{"compound": "methylated amorphous SiO2 (a model of SiOCH), with 2.8 Si-CH3 and 1.4 OH per nm²", "system": "pyridine adsorbed, 1.45 nm² cell", "method": "r²SCAN+rVV10", "remark": "not checked against measurements; one patch of a glass that a learned potential made; the slab may have a lower form", "E_ads of the molecule (negative = bound) [eV]": -0.84}
{"compound": "a-HfO₂ (6.7 OH/nm²)", "system": "bis(cyclopentadienyl)dimethylhafnium adsorbed on a full inhibitor layer of aniline (bound by aniline + OH* → C6H6N* + H2O; 4.2 per nm²), less one molecule per cell,, surface cell area 1.19 nm²", "method": "r²SCAN+rVV10", "remark": "not checked against measurements; one patch of a glass that a learned potential made", "E_ads of the molecule (negative = bound) [eV]": -0.79}
{"compound": "OH-terminated a-WO₃ (4.1 OH/nm²) as a model for tungsten native oxide", "system": "bis(ethylcyclopentadienyl)ruthenium adsorbed on a full inhibitor layer of butylphosphonic acid (bound by BuPO3H2 + OH* → PC4H10O3* + H2O; 1.4 per nm²), less one molecule per cell,, surface cell area 1.46 nm²", "method": "rev-vdW-DF2//r²SCAN+rVV10", "remark": "not checked against measurements; one patch of a glass that a learned potential made", "E_ads of the molecule (negative = bound) [eV]": -1.19}
{"compound": "amorphous Si₃N₄ surface with 4.3 NH₂ nm⁻² and 4.3 NH nm⁻²", "system": "bis(cyclopentadienyl)dimethylhafnium adsorbed on a full inhibitor layer of acetic acid (bound by AcOH + NH2* → C2H3O2* + NH3; 4.3 per nm²), less one molecule per cell,, surface cell area 1.16 nm²", "method": "HSE06-D3(BJ)//r²SCAN+rVV10", "remark": "not checked against measurements; one patch of a glass that a learned potential made; the slab has a lower form", "E_ads of the molecule (negative = bound) [eV]": -0.94}
{"compound": "bare (110) face of tungsten", "system": "HfCl4 adsorbed on a full inhibitor layer of trichloro(propyl)silane (bound by Si(nPr)Cl3 → SiC3H7* + 3 Cl*; 1.3 per nm²), surface cell area 1.48 nm²", "method": "r²SCAN+rVV10", "remark": "not checked against measurements", "E_ads of the molecule (negative = bound) [eV]": -1.05}
{"compound": "bare Ru(0001)", "system": "MoCl5 adsorbed on a full inhibitor layer of acetic acid (bound by AcOH → C2H3O2* + ½ H2; 7.6 per nm²), less one molecule per cell,, 1.57 nm² cell", "method": "r²SCAN+rVV10", "remark": "not checked against measurements; the adsorbed precursor is ionized, so this holds only at about one per cell", "E_ads of the molecule (negative = bound) [eV]": -1.88}
{"compound": "bare Si-Co-Si-terminated CoSi₂(111) surface", "system": "H2 adsorbed, surface cell area 1.10 nm²", "method": "r²SCAN+rVV10", "remark": "not checked against measurements", "E_ads of the molecule (negative = bound) [eV]": -0.04}
{"compound": "bare (111) face of copper", "system": "H2O adsorbed on a full inhibitor layer of ethanol (bound by EtOH → C2H5O* + ½ H2; 4.7 per nm²), surface cell area 1.48 nm²", "method": "RPBE//r²SCAN+rVV10", "remark": "r2SCAN+rVV10 missed its lab check on layers' densities and losses; includes a rearrangement of the surface", "E_ads of the molecule (negative = bound) [eV]": 0.13}
{"compound": "bare TiN(100) surface", "system": "bis(cyclopentadienyl)ruthenium adsorbed, surface cell area 1.16 nm²", "method": "RPBE//r²SCAN+rVV10", "remark": "not checked against measurements", "E_ads of the molecule (negative = bound) [eV]": 0.33}
{"compound": "amorphous Si₂N₂O surface model with NH₂, OH and NH groups at respective areal densities of 1.7, 3.4 and 3.4 nm⁻²", "system": "B2H6 adsorbed, surface cell area 1.18 nm²", "method": "ωB97M-V//r²SCAN+rVV10", "remark": "not checked against measurements; one patch of a glass that a learned potential made; the slab has a lower form", "E_ads of the molecule (negative = bound) [eV]": -0.42}
{"compound": "amorphous MoO3 with 4.1 OH per nm² (a model of molybdenum's native oxide), carrying the product of O-H* + MoO2Cl2 → O-MoO2Cl* + HCl", "system": "H2 adsorbed, surface cell area 1.46 nm²", "method": "HSE06-D3(BJ)//r²SCAN+rVV10", "remark": "not checked against measurements; one patch of a glass that a learned potential made; the precursor's own reaction is doubtful", "E_ads of the molecule (negative = bound) [eV]": -0.04}
{"compound": "a-Al₂O₃ (7.2 OH/nm²)", "system": "WCl5 adsorbed on a full inhibitor layer of acetic acid (bound by AcOH + OH* → C2H3O2* + H2O; 5.4 per nm²), surface cell area 1.11 nm²", "method": "HSE06-D3(BJ)//r²SCAN+rVV10", "remark": "not checked against measurements; one patch of a glass that a learned potential made; the reference layer relaxed to a lower form; the slab has a lower form", "E_ads of the molecule (negative = bound) [eV]": -1.43}
{"compound": "clean TiSi₂(001) with the C54 structure", "system": "HfCl4 adsorbed on a full inhibitor layer of ethanol (bound by EtOH → C2H5O* + H*; 5.1 per nm²), surface cell area 1.57 nm²", "method": "r²SCAN+rVV10", "remark": "not checked against measurements; the slab has a lower form", "E_ads of the molecule (negative = bound) [eV]": -0.35}
{"compound": "bare Mo(110)", "system": "Mo(CO)6 adsorbed on a full inhibitor layer of methanethiol (bound by MeSH → CH3S* + ½ H2; 7.8 per nm²), 1.54 nm² cell", "method": "r²SCAN+rVV10", "remark": "not checked against measurements", "E_ads of the molecule (negative = bound) [eV]": -0.46}
{"compound": "a-TiO₂ (4.1 OH/nm²)", "system": "H2 adsorbed on a full inhibitor layer of (dimethylamino)trimethylsilane (bound by SiMe3(NMe2) + H* → SiC3H9* + C2H7N; 3.4 per nm²), surface cell area 1.46 nm²", "method": "optB88-vdW//r²SCAN+rVV10", "remark": "r2SCAN+rVV10 missed its lab check on layers' densities and losses; one patch of a glass that a learned potential made", "E_ads of the molecule (negative = bound) [eV]": -0.14}
{"compound": "AlN(0001), with NH2 on three in four of the top Al atoms and NH3 on the rest", "system": "tetrakis(ethylmethylamido)hafnium adsorbed, 1.00 nm² cell", "method": "ωB97M-V//r²SCAN+rVV10", "remark": "not checked against measurements; crowded by its periodic images; the polar slab has an unscreened field", "E_ads of the molecule (negative = bound) [eV]": -1.13}
{"compound": "amorphous Ta2O5 with 4.7 OH per nm²", "system": "H2O adsorbed on a full inhibitor layer of acetylacetone (enol) (bound by Hacac + OH* → C5H7O2* + H2O; 3.1 per nm²), 1.27 nm² cell", "method": "ωB97M-V//r²SCAN+rVV10", "remark": "r2SCAN+rVV10 missed its lab check on layers' densities and losses; one patch of a glass that a learned potential made; the slab has a lower form", "E_ads of the molecule (negative = bound) [eV]": -0.52}